formula; space group; system; functional; result
Ta₂NbCrN₄; P3m1; -2.25% biaxial strain in the (11-20) plane; GGA-PBE; "cell parameter a 3.120 Å; unit-cell parameter c 11.34 Å; ρ 9.542 g/cm^3; average nearest-neighbour interatomic distance 1.939 Å; shortest Cr nearest-neighbour distance 1.853 Å; longest Cr bond length in the first coordination shell 1.934 Å"
ZrGe₃O₈; C222; -3% biaxial strain in the (100) plane; GGA-PBEsol; "cell parameter a 5.513 Å; b-axis lattice constant 9.305 Å; unit-cell parameter c 5.201 Å; ρ 5.442 g/cm^3; average nearest-neighbour interatomic distance 1.900 Å; shortest Zr nearest-neighbour distance 2.030 Å"